PBEsol gives the (001) surface plane of monoclinic intermetallic Ni2Cu [C2/c, #15] (10.1 Å film) a surface energy of 2.03 J/m².